Computed values

Crystal  System  Method  Remark  Log10 of the zero-point-corrected reverse rate per second (at 125 °C)  Log10 of the zero-point-corrected reverse rate per second (at 400 °C)
a regular Si-O bond near the interface of amorphous SiO2 on β-Ga2O3(-201)  1.7 Å into the amorphous SiO2 from interface 1, total charge 0, reaction: Si-O + H2O → Si-OH + H-O  RPBE + transition-state theory with a kT/h prefactor  one path at one site in one model; the bonds that change differ from those named; not checked against measurements  -1.7  4.5